Q: What does SOGGA give for Ca2MgAuN (P4/mmm) (keeping the Ca2MgZnN lattice)?
A: The average DOS within approximately ±0.2 eV of the Fermi level is 0.537 states/eV per atom, the G_VRH is 34.86 GPa, the isotropic Young's modulus in the Voigt–Reuss–Hill (VRH) scheme is 87.47 GPa, the C11 is 112.0 GPa, the C12 is 21.84 GPa and the C13 is 36.51 GPa.